Calculated properties

## monoclinic hafnium oxide, rhodium interstitial (Rh_i), charge +2, spin 1/2, about Ci symmetry, nucleus: O with 1 Rh at 2.00 Å and 3 Hf at 2.13 to 2.21 Å, 2.0 Å from the atom with the most spin, mean of 2 alike
DFT-HSE06 results
principal ¹⁷O hyperfine value (smallest in size): 0.80 MHz
principal ¹⁷O hyperfine value (middle in size): -0.97 MHz
principal ¹⁷O hyperfine value (largest in size): -9.67 MHz
core-polarization part of the isotropic ¹⁷O hyperfine coupling: 0.97 MHz

## tetragonal SrTiO3 in I4/mcm, Au on Ti's site, charge 0, spin 1/2, about C1 symmetry, nucleus: O with 1 Ti at 1.95 Å, 1 Au at 1.99 Å and 3 Sr at 2.63 to 2.81 Å, 1.99 Å from the atom with the most spin
DFT-HSE06 results
remark: this charge is never the stable one; some of the distortion may be the host's own
principal ¹⁷O hyperfine value (smallest in size): -9.36 MHz
principal ¹⁷O hyperfine value (middle in size): -9.39 MHz
principal ¹⁷O hyperfine value (largest in size): -23.2 MHz
core-polarization part of the isotropic ¹⁷O hyperfine coupling: 3.29 MHz

## monoclinic ZrO2 in P21/c, F on O's site next to Ge on Zr's site, charge 0, spin 1/2, on the O site with 3 Zr at a mean 2.09 Å, about C1 symmetry, nucleus: O with 1 Ge at 1.83 Å and 2 Zr at 2.07 to 2.17 Å, 1.83 Å from the atom with the most spin
DFT-HSE06 results
remark: this charge is never the stable one
principal ¹⁷O hyperfine value (smallest in size): -32.4 MHz
principal ¹⁷O hyperfine value (middle in size): -32.6 MHz
principal ¹⁷O hyperfine value (largest in size): -67.5 MHz
core-polarization part of the isotropic ¹⁷O hyperfine coupling: 8.88 MHz

## alpha-alumina in R-3c, complex of hafnium on the aluminum site and an aluminum-site vacancy (Hf_Al–V_Al), charge -1, spin 1/2, about C1 symmetry, nucleus: O with 4 Al at 1.86 to 2.02 Å, 2.5 Å from the atom with the most spin
DFT-HSE06 results
principal ¹⁷O hyperfine value (smallest in size): 2.05 MHz
principal ¹⁷O hyperfine value (middle in size): 2.15 MHz
principal ¹⁷O hyperfine value (largest in size): -52.0 MHz
core-polarization part of the isotropic ¹⁷O hyperfine coupling: 14.8 MHz

## alpha-quartz silica in P3_221, complex of boron on the silicon site and a sodium interstitial (B_Si–Na_i), charge +1, spin 1/2, about C1 symmetry, nucleus: O with 1 Si at 1.67 Å and 1 Na at 2.26 Å, with the most spin
DFT-HSE06 results
remark: not fully relaxed
principal ¹⁷O hyperfine value (smallest in size): 89.6 MHz
principal ¹⁷O hyperfine value (middle in size): 90.8 MHz
principal ¹⁷O hyperfine value (largest in size): -310 MHz
core-polarization part of the isotropic ¹⁷O hyperfine coupling: 111 MHz